| Formula | Space group | Functional | Bulk modulus [GPa] |
|---|---|---|---|
| Sn2CdMgP4 | No. 82 | DFT (PBEsol) | 63 |
| Hg2AgBS4 | No. 31 | PET-MAD-S 1.6 (machine-learned potential) | 66 |
| PbCu2S2Se | No. 44 | DFT (PBEsol) | 67 |
| Sr2AlO4 | I4/mmm | DFT (PBEsol) | 123 |